With r2SCAN+SOC, we obtain for BaMgAg (#139) a density of states within about 0.4 eV of the Fermi level of 0.718 states/eV per atom.
Calculations on a V_Pd⁰ center (next to 2 Al, 6 Pd and 4 Sc) in Sc₂Pd₅Al (#55) (32-atom cell) with HSEsol yield a density of states within about 0.4 eV of the Fermi level of 0.376 states/eV per atom.
With DFT-PBEsol, we obtain for a neutral Cu-on-Ge antisite (site 1 of 3) in La2Cu3GaGe4 (P-4m2) (30-atom cell) a density of states within about 0.4 eV of the Fermi level of 0.308 states/eV per atom.
With DFT-r2SCAN, we obtain for Zr2TiAl3 (P63/mmc) a density of states within about 0.4 eV of the Fermi level of 0.859 states/eV per atom.
Calculations on Nb₂Se (#129) with r2SCAN+D3(BJ) yield a density of states within about 0.4 eV of the Fermi level of 0.562 states/eV per atom.
Calculations on a Hᵢ⁰ center in CaCu₂Al (#166) (32-atom cell) with SOGGA yield a density of states within about 0.4 eV of the Fermi level of 0.430 states/eV per atom.
Calculations on Zn substituting for Cu in La3Cu2Al3 (P21/m) (1 in 8) with DFT-PBEsol yield a density of states within about 0.4 eV of the Fermi level of 0.755 states/eV per atom.
With DFT-PBEsol, we obtain for a neutral Li interstitial in BaIrRhO6 (P312) (27-atom cell) (remark: doubtful: the average over energy may be far from the value at the Fermi level itself, and can even change the other way) a density of states within about 0.4 eV of the Fermi level of 0.709 states/eV per atom.
Calculations on a V_N⁰ center (site 3 of 5) in Ta₃W₂N₅ (#38) (50-atom cell) with r2SCAN+SOC yield a density of states within about 0.4 eV of the Fermi level of 0.301 states/eV per atom.
With DFT-HSE06, we obtain for a Gaᵢ⁰ center in Sr₅InGa₅ (#187) (33-atom cell) a density of states within about 0.4 eV of the Fermi level of 0.368 states/eV per atom.
Calculations on CoCrO4 (Cmcm) with BEEF-vdW yield a density of states within about 0.4 eV of the Fermi level of 0.420 states/eV per atom, a spin polarisation near the Fermi level of 47.52 % and a largest spin moment on one atom of 0.513 μB.
With DFT-r2SCAN, we obtain for a Mn_V center (next to 3 Ge and 7 Si) in V₂Mo₂Ge₃Si₅ (#38) (1 in 6) a density of states within about 0.4 eV of the Fermi level of 0.316 states/eV per atom.
With BEEF-vdW, we obtain for a V_Ge⁰ center in Ba₂SnGe (#11) (32-atom cell) a density of states within about 0.4 eV of the Fermi level of 0.536 states/eV per atom.
Calculations on WAl₅ (#182) with WC yield a density of states within about 0.4 eV of the Fermi level of 0.178 states/eV per atom.
Calculations on Li substituting for Pd in La2PdAgSb4 (P-4m2) (1 in 4) with DFT-r2SCAN yield a density of states within about 0.4 eV of the Fermi level of 0.446 states/eV per atom.
With r2SCAN+rVV10, we obtain for a Fe_Ca⁰ center in Ca₆FeN₅ (#193) (24-atom cell) (remark: doubtful: the cells may differ in a second way, such as a distortion that only some of them made, so their differences needn't come from the stated change) a density of states within about 0.4 eV of the Fermi level of 0.156 states/eV per atom.
Calculations on a neutral V vacancy in V2Mo7 (P-3m1) (36-atom cell) with DFT-HSE06 yield a density of states within about 0.4 eV of the Fermi level of 0.527 states/eV per atom.
Calculations on a neutral Au vacancy in Ti3Rh4Au (R-3m) (32-atom cell) with r2SCAN+SOC yield a density of states within about 0.4 eV of the Fermi level of 0.686 states/eV per atom.
With r2SCAN+SOC, we obtain for a Mn_Sc center in AlB2-type ScB₂ (1 in 8) a density of states within about 0.4 eV of the Fermi level of 0.274 states/eV per atom, a largest spin moment on one atom of 3.305 μB and a largest orbital moment on one atom, in size of 0.001 μB.
With DFT-PBEsol, we obtain for a V_S⁰ center (next to 2 In and 2 Sc) in ScIn₂S₄ (#74) (28-atom cell) a density of states within about 0.4 eV of the Fermi level of 0.311 states/eV per atom.
With DFT-HSE06, we obtain for Ti substituting for Y (15-fold site) in Y5Si3 (P63/mcm) (1 in 20) a density of states within about 0.4 eV of the Fermi level of 0.449 states/eV per atom.
Calculations on a V_Bi⁰ center (6-fold site) in Rh₃Bi₂S₂ (#166) (28-atom cell) with DFT-r2SCAN yield a density of states within about 0.4 eV of the Fermi level of 0.557 states/eV per atom.
Calculations on Ag7Cu2 (C2/m) with optB86b-vdW yield a density of states within about 0.4 eV of the Fermi level of 0.270 states/eV per atom.
With optB88-vdW, we obtain for a neutral H interstitial in Ca2PdAu (P4/mmm) (32-atom cell) a density of states within about 0.4 eV of the Fermi level of 0.466 states/eV per atom.